DFT results

PET-OMat-S (machine-learned potential) run on Ag1 Cu1 In2 (space group No. 38) (remark: without LO-TO splitting) finished: highest optical phonon frequency at Γ = 165 cm-1
vdW-DF-C09 run on Ca1 Sb1 Sr1 (space group No. 139), 4 GPa (remark: without LO-TO splitting) finished: highest optical phonon frequency at Γ = 235 cm-1
r²SCAN run on LaSi2NbO8 (space group I-4) (remark: without LO-TO splitting) finished: highest optical phonon frequency at Γ = 854 cm-1
r²SCAN run on Ga1 O6 Y3 (space group No. 36), 12 GPa finished: V/N = 12 Å3/atom